Within r2SCAN meta-GGA, a Zn atom (bonded to 4 O; 2.54 Å from the defect) at interstitial H (charge -1; as a hydroxyl; nearest metals Zn at 2.4 Å, Zn at 2.5 Å, Zn at 2.6 Å, In at 3.1 Å and Ga at 3.3 Å) in reduced-density amorphous InGaZnO4 (ρ = 5.24 g cm⁻³) (remark: such values missed their lab check; a learned potential made the glass; metals trap two of the electrons, and in HSE06 such forms are almost never as stable as charge +1; includes a lasting rearrangement of the glass) is found to have a ⁶⁷Zn C_Q of 30.2 MHz and an asymmetry parameter of the nuclear quadrupole interaction of 0.71.